DFT results

| Compound | Case | Theory | Remark | Core-level Hf 4f7/2 binding-energy shift (relative to the substrate's own line) [eV] | Initial-state part of the Hf 4f7/2 shift (relative to the substrate's own line) [eV] | Final-state (screening) part of the Hf 4f7/2 shift (relative to the substrate's own line) [eV] |
|---|---|---|---|---|---|---|
| hydroxylated m-HfO₂(1̄11) slab with 2.3 singly coordinated and 2.3 bridge-bonded OH groups per nm² of surface | surface Hf atom (bonded to 6 O, and to O of the adsorbate; 1.8 Å below the adsorbate-free surface's top heavy atom; one of 2 alike) beside reacted EtCOOH (split into C3H5O2 (on Hf) and H (on O)), coverage = 0.76/nm2 | r²SCAN ΔSCF on r²SCAN+rVV10 geometries | its lab check passed, but had no case like this; other products may be lower; less sure for a transition metal in a compound | 0.12 | 0.05 | 0.07 |